Mg-Hf co-doped h-BN-like GaN (16.7% Mg, 16.7% Hf of cation sites), constrained to be planar, clamped to the wurtzite phase's (0001) plane at +2% biaxial strain, one quasi-random Ga32Mg8Hf8N48 cell by HSE06 on r2SCAN+rVV10 geometries (remark: not checked against measurements) => VBM relative to the wurtzite film's VBM (anion-aligned) 0.50 eV, ΔE_c (conduction-band edge minus that of the wurtzite film, anion-referenced) 0.37 eV
Ca-Hf co-doped h-BN-like AlN (16.7% Ca, 16.7% Hf of cation sites), constrained to be planar, clamped to the wurtzite phase's (0001) plane at -2% biaxial strain, one quasi-random Al32Ca8Hf8N48 cell by HSE06 on r2SCAN+rVV10 geometries (remark: not checked against measurements) => VBM relative to the wurtzite film's VBM (anion-aligned) 0.17 eV, ΔE_c (conduction-band edge minus that of the wurtzite film, anion-referenced) -0.18 eV
Ca-Ti co-doped h-BN-like AlN (8.33% Ca, 8.33% Ti of cation sites), constrained to be planar, clamped to the wurtzite phase's (0001) plane at -1% biaxial strain, one quasi-random Al40Ca4Ti4N48 cell by HSE06 on r2SCAN+rVV10 geometries (remark: not checked against measurements) => VBM relative to the wurtzite film's VBM (anion-aligned) 0.88 eV, ΔE_c (conduction-band edge minus that of the wurtzite film, anion-referenced) 0.11 eV